r²SCAN+rVV10 predicts that interstitial F in Sc3In2Te6 (C2/m) has a binding energy of a single interstitial F atom of 3.11 eV, a V(host + one F atom) − V(host) of 19.3 Å^3 and a M_tot(host cell + one F atom) − M_tot(host cell) of 0.00 Bohr magnetons.

r²SCAN predicts that F_i in orthorhombic Y8Si11 (Imm2) has a binding energy of a single interstitial F atom of 4.38 eV, a V(host + one F atom) − V(host) of 7.2 Å^3 and a M_tot(host cell + one F atom) − M_tot(host cell) of 0.00 Bohr magnetons.

r²SCAN predicts that F_i in rhombohedral Hf5Al2C3 (R-3m) has a binding energy of a single interstitial F atom of 3.81 eV, a V(host + one F atom) − V(host) of 2.7 Å^3 and a M_tot(host cell + one F atom) − M_tot(host cell) of 0.00 Bohr magnetons.

r²SCAN predicts that F_i in monoclinic NiPt3Si4 (P2_1/m) has a binding energy of a single interstitial F atom of 0.88 eV, a V(host + one F atom) − V(host) of 15.8 Å^3 and a M_tot(host cell + one F atom) − M_tot(host cell) of 0.00 Bohr magnetons.